First-principles data

BEEF-vdW (VASP, free layers: 2, k points: 12, layers: 6, spin orbit: False) gives O2 on Pt(111) at +2% strain, with oxygen at 1/4 ML an activation energy for O2 dissociation of 0.40 eV, an energy of dissociative adsorption of O2 of -1.12 eV and a Φ before O2 adsorption of 6.11 eV. r2SCAN (VASP, relaxed, k points: 4) predicts that phosphorus replacing silicon at site 1 (surrounded by 3 Ge and 1 Si) in atomic layer 3 of sample 7 of an amorphous Ti0.50(Si,Ge)0.50 contact on Si0.5Ge0.5 has a bulk-to-site segregation energy of -0.59 eV, a Φ_Bn shift of -0.800 eV and a dopant-induced volume change of -0.879 Å^3. HSE06 predicts that the interfacial O-Si⁴⁺-O hop of Ga in Si(110)/SiO2 (model E, site 12, θ(Si-O-Si) = 134° and 132°, q = +1) has an E_form vs. the atom in crystalline Si and a host of equal charge of 1.66 eV. HSE06 (VASP, on relaxed structures, arrangements: 3) gives the H jump along Si(0)-Si(II)-O in model B of the Si(001)–SiO2 interface with a net charge of +1 (entry no. 20, Si-Si distance 2.36 Å, Si-O-Si angle 142°) an E_form vs. the atom in crystalline Si and a host of equal charge of -1.43 eV. LDA (CP2K, on a learned potential's structure) predicts that a (11-22) grain boundary in Ru with C in hole 1 and C in hole 2 has a specific resistance γ_R of 0.661 fΩ m². r2SCAN predicts that substitutional P on Ge site 1 of plane 3, with 4 Ge nearest neighbors, in sample 1 of an amorphous Ti0.50Ge0.50 contact to Ge has a dopant-induced volume change of -0.234 Å^3, an E_res after dopant removal of 0.00023 eV and a size of the volume change retained after the dopant is taken out of 0.28 Å^3. r2SCAN (CP2K, on a learned potential's structure, mesh ang: 28, transmission mesh ang: 130) predicts that a Σ5(310) grain boundary in W with S in hole 1 has a specific resistance γ_R of 1.941 fΩ m². BEEF-vdW (VASP, free layers: 2, k points: 12, layers: 4) predicts that oxygen adsorbed on Ir(111) strained by +6.5% has a ΔE_ads(O, θ = 1/4 ML) of -2.17 eV and an adsorbate-induced work function change at 1/4 ML of -0.03 eV. HSE06 with spin–orbit coupling gives Al_Si at the a-Ti0.50(Si,Ge)0.50/Si0.5Ge0.5 interface (wide sample 7, layer 2, site 1, nearest neighbors: 2 Ge, 2 Si) a bulk-to-site segregation energy of -0.92 eV and a Φ_Bn shift of 0.141 eV. HSE06 (VASP, unrelaxed) gives the phosphorus atom replacing silicon at film site 24, with 7 titanium and 2 silicon neighbours, in wide sample 6 of an amorphous Ti0.50Si0.50 contact to silicon a bulk-to-site segregation energy of -1.11 eV and a Φ_Bn shift of -0.012 eV. r2SCAN predicts that selenium incorporated in the film on the germanium site surrounded by 2 nickel and 3 germanium atoms (site 2) in sample 3 of germanium contacted with amorphous Ni0.50Ge0.50 has a dopant-induced volume change of -0.0888 Å^3, an E_res after dopant removal of 0.00046 eV and a size of the volume change retained after the dopant is taken out of 0.20 Å^3. r2SCAN (CP2K, relaxed, arrangements: 2, basis: DZVP, force limit: 0.025, mesh: 1, spin orbit: False) predicts that a single silicon diffusion step across the O–Sn–O unit, with Sn in place of Si(IV), at the SiO2-on-Si(110) boundary (structural model D, around site 18, 130° and 127° Si–O–Si bridges) has an energy after the jump minus energy before of 0.360 eV. r2SCAN (VASP) gives oxygen on Rh(111), after 10 L of O2 at 450 K an adsorption energy of the last O atoms added of -2.11 eV and an average adsorption energy per O atom of -2.10 eV. r2SCAN gives a (10-12) ruthenium grain boundary decorated with an interstitial S atom in void 1 and a substitutional O atom on the dilated lattice site an excess volume of 1.56 Å and a specific resistance γ_R of 1.239 fΩ m². HSE06 with spin–orbit coupling gives the carbon dopant occupying void site 1, next to 3 Ti, in the amorphous Ti0.62Si0.38 layer of a contact to silicon (sample 2) a bulk-to-site segregation energy of -1.25 eV and a Φ_Bn shift of -0.01 eV. PET-MAD (a learned potential) gives the Si diffusion step along Si(0)-Si(II)-O at the Si(001)-SiO2 boundary (structure A, entry 47, 2.36 Å Si-Si bond, 147° Si-O-Si angle) an energy after the jump minus energy before of -1.12 eV. r2SCAN (our DFT code) predicts that O2 on an O-precovered, Ir(111)-supported Pt monolayer (3/8 ML O, adjacent to the pair) has an activation energy for O2 dissociation of 0.83 eV, an energy of dissociative adsorption of O2 of 0.65 eV and a Φ before O2 adsorption of 6.17 eV. HSE06 with spin–orbit coupling predicts that the boron dopant occupying germanium site 3, surrounded by 4 Ti and 3 Si, in the film of an a-Ti0.50(Si,Ge)0.50-on-Si0.5Ge0.5 contact (wide sample 3) has a bulk-to-site segregation energy of -1.22 eV and a Φ_Bn shift of -0.062 eV. r2SCAN (our DFT code, on a learned potential's structure, cutoff ev: 700, mesh ang: 32) gives a Σ9(221) grain boundary in Cu with C at interstitial sites 1 and 3, O at the loose substitutional site and S at the tight substitutional site a segregation energy per defect of -0.67 eV and a boundary energy γ of -1.37 J/m². r2SCAN (our DFT code, on VASP's structure) predicts that boron incorporated in the film on the silicon site surrounded by 2 titanium and 4 silicon atoms (site 3) in sample 3 of silicon contacted with amorphous Ti0.33Si0.67 has a bulk-to-site segregation energy of -0.37 eV and a Φ_Bn shift of 0.03 eV. HSE06 (VASP, unrelaxed) gives Ga for Si in plane 5 (site 1, with 1 Ge and 3 Si as neighbours) at a contact of amorphous Ti0.33(Si,Ge)0.67 on Si0.5Ge0.5, sample 4 a bulk-to-site segregation energy of -0.44 eV and a Φ_Bn shift of 1.104 eV. r2SCAN (VASP, relaxed) gives substitutional B on Si site 1 of plane 1, with 4 Si nearest neighbors, in sample 4 of an amorphous Y0.33Si0.67 contact to Si a bulk-to-site segregation energy of 0.03 eV, a Φ_Bn shift of 0.296 eV and a dopant-induced volume change of -14.4 Å^3. r2SCAN (our DFT code, on a learned potential's structure, grain ang: 15, mesh ang: 32, relaxed ang: 10) predicts that the Mo Σ3(111) grain boundary with O substituted at the loose site (2× supercell) has a segregation energy per defect of -0.47 eV and a boundary energy γ of 1.83 J/m². r2SCAN (VASP) predicts that atomic oxygen on an Al monolayer on Mo/Al(111) has a ΔE_ads(O, θ = 1/4 ML) of -4.18 eV, a ΔE_ads(O, 1/4 → 1/2 ML) of -4.49 eV and an O adsorption energy (θ = 1/2 → 1 ML) of -5.53 eV. HSE06 predicts that O hopping along O-Si⁴⁺-O in amorphous SiO2, model B (around 125: Si-O-Si 150° and 145°) at +3.0% strain has an E_m of 2.61 eV. HSE06 (our DFT code, free layers: 2, k points: 12, layers: 4, vacuum ang: 18) predicts that oxygen adsorbed on Ti(0001) strained by +1% has a ΔE_ads(O, θ = 1/4 ML) of -6.42 eV and an adsorbate-induced work function change at 1/4 ML of -0.33 eV. PET-OMATPES (a learned potential) predicts that the Co Σ11(113) grain boundary with Si substituted at the tight site has a segregation energy per defect of 0 eV, a boundary energy γ of 0.59 J/m² and an excess volume of 1.04 Å. r2SCAN predicts that silicon contacted by amorphous Ti0.50Si0.50 (wide sample 4) with the Si atom at site 5 of plane 1 (first neighbours: 3 Ti, 2 Si) replaced by S has a dopant-induced volume change of 15.3 Å^3, an E_res after dopant removal of -4e-05 eV and a size of the volume change retained after the dopant is taken out of 0.25 Å^3. r2SCAN (VASP, four layers) gives O adsorbed on monolayer Co on Ru(0001) a ΔE_ads(O, θ = 1/4 ML) of -3.21 eV and an O–surface stretching frequency at 1/4 ML of 459 cm-1. HSE06 (VASP, on relaxed structures, arrangements: 3, test path: True) gives sulfur diffusing across site 12 along the 136° Si³⁺-O-Si⁴⁺ bridge at the SiO2/Si(110) interface (model C) strained by -0.1% an E_m of 0.88 eV. r2SCAN gives the second configuration of the (10-15) grain boundary in ruthenium an excess volume of 0.268 Å and a specific resistance γ_R of 0.654 fΩ m². HSE06 (our DFT code, on a learned potential's structure, coarse mesh) gives Cu Σ11(332) GB + C_i (site 1) + O_Cu (loose site) a segregation energy per defect of -1.03 eV.